First-principles data

tetragonal AlAs4In4Sb (No. 119), cadmium on the aluminum site (Cd_Al), 1 in 5 by PBEsol => calculated E_LUMO − E_HOMO 0.000 eV
orthorhombic Ag5NiPt2 (No. 65) by LDA => V/N 15.0 A^3/atom
LiSrBi (Pnma), (100) surface, 8.1 Å film by MVS => electron affinity (EA) 2.86 eV
trigonal Co2CuNi3 (No. 164) by EAM (force field) (remark: without LO-TO splitting) => highest phonon wavenumber at q = 0 (without LO–TO splitting) 313 1/cm
cubic AlMo2Ti(110) surface (No. 216), 8.8 Å film by vdW-DF-cx (remark: doubtful: it includes the strain energy of another functional's geometry) => surface energy 2.50 J/m2
CaAuAl2 (Cmcm), (001) surface, 10.5 Å film by HSEsol => calculated VBM–CBM gap 0.00 eV
monoclinic Ba3In7Mg2 (No. 12), neutral indium vacancy (V_In) (6-fold site), 36-atom cell by vdW-DF2 => density of states within about 0.4 eV of the Fermi energy 0.515 states/eV per atom
tetragonal Ge2Ni2Tb(100) surface (No. 139), 8.0 Å film by PBEsol => surface energy 1.64 J/m2
tetragonal CaGePtSi2 (No. 107), zinc on the germanium site (Zn_Ge), 1 in 9 by r2SCAN+SOC => density of states within about 0.4 eV of the Fermi energy 0.269 states/eV per atom
monoclinic I6Mg2V (No. 12), 2D sheet, 2 layers by LDA => maximum local spin moment 2.542 Bohr magnetons
orthorhombic AgCa4CuP4Pd2 (No. 44) by PET-OMat-S (machine-learned potential) => bulk elastic modulus 72 GPa
rhombohedral At2Cd (No. 166), 2D sheet, 1 layer by LDA => harmonic average of the effective mass of holes over crystal directions 0.661 m_e
TiTaCo3Cu (R3m) by HSE06 => density of states within about 0.4 eV of the Fermi energy 0.652 states/eV per atom
hexagonal Ga5IrSc3(10-10) surface (No. 189), 5.7 Å film by PBEsol => surface energy 1.65 J/m2
orthorhombic Cd2SeTe(100) surface (No. 31), 4.5 Å film by r2SCAN+rVV10 (remark: doubtful: it includes the strain energy of another functional's geometry) => surface energy 0.35 J/m2
Ti2GaC MAX phase (P63/mmc), Ir substituting for Ga, 1 in 8 by optPBE-vdW => density of states within about 0.4 eV of the Fermi energy 0.514 states/eV per atom